DFT results

With hybrid DFT (HSE06), we obtain for Zn substituting for Cu in TiPt2Cu [P4/mmm] (1 in 8) a DOS within ~0.4 eV of E<sub>F</sub> of 0.309 states/eV per atom.
With MS-PBEl, we obtain for Hf<sub>5</sub>S<sub>2</sub>Se<sub>6</sub>Te<sub>2</sub> [#156] a DOS within ~0.4 eV of E<sub>F</sub> of 0.193 states/eV per atom.
With BEEF-vdW, we obtain for intermetallic Fe<sub>3</sub>Co<sub>3</sub>PdNi<sub>9</sub> [#6] a DOS within ~0.4 eV of E<sub>F</sub> of 1.028 states/eV per atom, a spin polarization near the Fermi level of -64.34 % and a largest on-site spin moment of 2.807 μ_B.
Calculations on the Hg<sub>Ga</sub> defect in manganese gallium germanide MnGaGe [#129] (1-in-8 replacement) with DFT (PBEsol) yield a DOS within ~0.4 eV of E<sub>F</sub> of 0.574 states/eV per atom, a spin polarization near the Fermi level of -30.86 %, a total spin magnetic moment of the cell of 14.62 μ_B and a largest on-site spin moment of 2.009 μ_B.
Calculations on the barium nickel phosphide BaNi<sub>3</sub>P<sub>2</sub> [#12] with hybrid DFT (HSE06) yield a DOS within ~0.4 eV of E<sub>F</sub> of 0.474 states/eV per atom.
Calculations on intermetallic Sr<sub>19</sub>YAg<sub>8</sub>Zn<sub>4</sub> [#8] with optPBE-vdW yield a DOS within ~0.4 eV of E<sub>F</sub> of 0.859 states/eV per atom.
Calculations on FeN2 [Pnnm] with MS1 yield a DOS within ~0.4 eV of E<sub>F</sub> of 0.484 states/eV per atom and a largest on-site spin moment of 0.000 μ_B.
Calculations on the vanadium gallium sulfide V<sub>4</sub>GaS<sub>8</sub> [#216] with DFT (PBEsol) yield a DOS within ~0.4 eV of E<sub>F</sub> of 0.640 states/eV per atom.
Calculations on a neutral W vacancy (next to 6 Se) in Ta2W2SSe7 [P3m1] (48-atom cell) with rVV10 yield a DOS within ~0.4 eV of E<sub>F</sub> of 0.540 states/eV per atom.
Calculations on Ti substituting for Ga in FeCo2Ga [Fm-3m] (1 in 8) with r²SCAN+rVV10 (remark: doubtful) yield a DOS within ~0.4 eV of E<sub>F</sub> of 0.387 states/eV per atom, a spin polarization near the Fermi level of -3.84 %, a total spin magnetic moment of the cell of 41.39 μ_B and a largest on-site spin moment of 3.017 μ_B.
With MVS, we obtain for intermetallic Hf<sub>3</sub>Ti<sub>3</sub>Al<sub>2</sub> [#47] a DOS within ~0.4 eV of E<sub>F</sub> of 0.979 states/eV per atom.
With DFT (r2SCAN), we obtain for LaCuPdSb2 [P4/nmm] a DOS within ~0.4 eV of E<sub>F</sub> of 0.397 states/eV per atom.